When the N–Sc complex (NO–ScMg) in MgO (energetically preferred configuration in each charge state) is calculated with DD-r2SCAN (remark: the pair may not be bound; the supercell may bias an open shell's anisotropy; not checked against measurements), the min. slope of formation energy vs. (001) biaxial tensile strain across orientational variants of the defect, q = +2, EF = VBM is -180 meV/%, the maximum dE_f/dε over defect orientations for biaxial tensile strain in the (001) plane, q = +2, EF at the VBM is -171 meV/%, the dE_f/dε for uniaxial stress ∥ [110] (ε > 0 in tension, q = +2, EF = E_VBM, min. over orientations) is -84 meV/% and the maximum strain derivative of the defect formation energy over orientations, uniaxial tension along [110], charge state +2, Fermi level at the VBM is -80 meV/%. We ran r2SCAN on the Au interstitial (Au(i)) in Ti2AlN (space group P63/mmc) and found that its Bader charge on Au is -3.15 e, its Au magnetic moment is 0 Bohr magnetons, its relaxation volume ΔV_rel is 17.0 Å³, its nearest Au–Al separation is 2.30 angstrom and its nearest Au–Ti separation is 2.82 angstrom. We ran HSE06 on Al on Zr's site next to N on O's site in monoclinic ZrO2 (space group P21/c) (charge +3, spin 1/2, on the O site with 3 Zr at a mean 2.09 Å, about C1 symmetry, nucleus: Al with 4 O at 1.81 to 1.89 Å and 1 N at 1.92 Å, part of the defect, 1.92 Å from the atom with the most spin) and found that its quadrupole coupling constant CQ(²⁷Al) is 11.1 MHz, its asymmetry parameter η is 0.73, its Voronoi spin population of the atom is 0.011 electrons, its s-orbital spin population in the atom's PAW sphere is 0.002 electrons, its atomic p spin population ρp (PAW sphere) is 0.004 electrons and its d-orbital spin population in the atom's PAW sphere is 0.004 electrons. We ran rev-vdW-DF2 on Si2H6(ads) → SiH3SiH2(ads) + H(ads) on Si-terminated PtSi(011), axes b < a < c, at an F precoverage of 5.1 nm⁻² (lateral cell area: 1.58 nm²) (remark: this method missed its lab check on clean surfaces' barriers) and found that its Ea of the reverse step, with the products adsorbed apart as the reference is 0.31 eV. When the reaction Zr* + 4 F* + 4 HI(g) → Zr vacancy + ZrI4(g) + 4 HF(g) at a top Zr atom (originally bonded to 6 F) on β-ZrF4(-111) (1.80 nm² cell) is calculated with RPBE//r2SCAN+rVV10 (remark: r2SCAN+rVV10 missed its lab check on which materials etch), the overall reaction energy per removed atom is 1.92 eV. We ran r2SCAN ΔSCF on a Zn atom (with a share of the trapped electrons; neighbours O at 1.93, 1.94 and 2.04 Å; nearest metal Zn at 2.83 Å; 1.55 Å from the defect) at an O vacancy (charge 0; the missing O was bonded to 3 In and 1 Zn; nearest metals Zn at 1.5 Å, In at 2.1 Å, In at 2.1 Å, In at 2.6 Å and In at 3.5 Å) in a-InGaZnO (In:Ga:Zn = 2:1:1) (remark: not checked against measurements; a learned potential made the glass; it may ionize in a larger cell) and found that its Zn 2p binding energy relative to the average for zinc in the defect-free film is -0.31 eV. When an Er atom occupying a Zr lattice site (ErZr) in ordered Hf0.5Zr0.5O2 (space group P21) (atomically ordered alloy) is calculated with HSE06 (remark: not checked against measurements), the maximum stable charge state is 1 e and the lowest thermodynamically stable charge state is -1 e. When an O atom (bonded to 1 Ga and 2 Zn; 3.75 Å from the defect) at an O vacancy (charge +2; the missing O was bonded to 3 Zn; nearest metals Zn at 2.1 Å, Zn at 2.7 Å, Zn at 2.7 Å, Ga at 3.2 Å and Zn at 3.3 Å) in amorphous Ga-Zn-O with Ga:Zn = 1:2 is calculated with r2SCAN (remark: not checked against measurements; a learned potential made the glass; includes a lasting rearrangement of the glass; without the cell's charged background, about 0.2 eV higher per unit of positive charge; with the core hole its sign may differ), the initial-state O 1s binding energy relative to the average for oxygen in the defect-free film is -0.59 eV and the initial-state O 1s core-level binding energy shift relative to the same atom in the defect-free structure is -0.51 eV. When a Zr atom (bonded to 6 O at 1.96 to 2.24 Å; 2.5 Å from the defect's centre; 0.7 Å into the amorphous ZrO2 from the interface) at an O vacancy (charge +2; 0.9 Å into the amorphous Al2O3 from the interface) in a stack of amorphous ZrO2 on amorphous Al2O3 is calculated with HSE06 (remark: one small model of the interface; includes a wider rearrangement of the stack; atoms move off their sites), the ground-state intrinsic atomic orbital charge q_IAO of Zr is 1.63 e. We ran spin-polarized r2SCAN+rVV10 on geometries relaxed without spin on a shorted capacitor of polar (Pca21) Hf0.5Zr0.5O2 (001) on Ti-ended TiN(111) and under RuAl(110) (8 cation planes thick, ordered alloy, rock-salt TiN and CsCl-type RuAl strained to fit the film, abrupt single-domain model, polarization counted from cubic fluorite, polarized away from the top interface) (remark: the same calculation in HSE06 missed its lab check; the film became distorted at an interface) and found that its electron Schottky barrier height with polarization pointing away from the interface is 1.52 eV, its electron barrier height for polarization directed toward the interface is 0.36 eV, its Schottky barrier for holes ΦBp (P away from the contact) is 3.04 eV and its p-type SBH (polarization into the interface) is 4.20 eV. We ran HSE06 ΔSCF on r2SCAN+rVV10 geometries on an N atom (bonded to 2 C and Hf, and to Al of the surface; one of 2 alike) of intact adsorbed Hf(NMe2)4 on AlN(0001) with a 3:4 ratio of adsorbed F to top-layer Al (adsorbed at an areal density of 1.00/nm²) (remark: not checked against measurements; the slab has an unscreened polarization field; partly dissociated, with a bond stretched by over 18%; a bond of the surface opens) and found that its N 1s binding energy shift relative to N bonded to 2 C and one Hf in gas-phase TDMAH is 1.72 eV. We ran PBEsol ΔSCF on HSE06 geometries on a Ga atom (bonded to 5 O at 1.85 to 2.13 Å; 2.7 Å from the defect's centre; 4.3 Å into the amorphous InGaZnO4 from the interface) at an O vacancy with added F (charge +1; 1.9 Å into the amorphous InGaZnO4 from the interface) in a stack of amorphous SiO2 on amorphous InGaZnO4 (model 2) (remark: atoms' shifts narrowly missed their lab check; one small model of the interface) and found that its Ga 2p BE shift (reference: mean peak position inside the amorphous InGaZnO4, defect absent) is 0.65 eV, its gallium 2p chemical shift excluding final-state screening, referred to the average photoemission line inside the amorphous InGaZnO4 film without the defect is 0.69 eV and its Ga 2p CLS, screening part (ref. mean line inside defect-free a-InGaZnO4) is -0.04 eV. When a Zn atom (neighbours O at 1.96, 1.99, 2.04 and 2.04 Å; nearest metal Ga at 2.66 Å; 2.51 Å from the defect) at interstitial H (charge +1; as a hydroxyl; nearest metals Ga at 2.3 Å, Ga at 2.4 Å, Zn at 2.5 Å, Zn at 2.6 Å and Ga at 3.1 Å) in a-InGaZnO (In:Ga:Zn = 1:4:1) is calculated with HSE06 on r2SCAN geometries (remark: such values missed their lab check; a learned potential made the glass), the zinc-67 quadrupolar coupling C_Q is -10.2 MHz and the electric field gradient asymmetry parameter is 0.62. When a Nb atom occupying a Zn lattice site (NbZn) in ordered Mg0.125Zn0.875Se (space group F-43m) (ordered alloy, Wyckoff position 4b, coordinated by 4 Se at an average distance of 2.47 Å) is calculated with r2SCAN with HSE06 band edges (remark: less sure for a partly filled d or f shell; a charge may not be stable; an unsure finite-size correction; the host's gap may be too narrow), the triple donor level (3+/2+) above Ev is 0.21 eV and the triple donor level (3+/2+) below Ec is 2.28 eV. When the Si(OH)3-OGe(OH)3 + H3PO4 + H3O⁺ reaction (aqueous, Si-O cleavage, SiGe oxide cluster model) (+3 explicit H2O, [etchant] = 1 mol/L, preassociated, alternative path 2 (not the lowest), associative) is calculated with ωB97M-V/SMD//B3LYP-D4 (remark: this method missed its lab check), the largest free energy barrier at 25 °C measured from the reactants or any preceding minimum is 64.8 kJ mol⁻¹. When the oxygen vacancy with 2 added hydrogen atoms near the interface of Al2O3 deposited on 4H-SiC(0001) (d = 0.8 Å into a-Al2O3 from interface 1, 4H-SiC(0001) Si face / a-Al2O3) is calculated with TASK (remark: one site in one model; shallow levels aren't counted), the q(EF = E_VBM), 4H-SiC is 2 e and the equilibrium charge state at EF = EC in 4H-SiC is 0.00 e.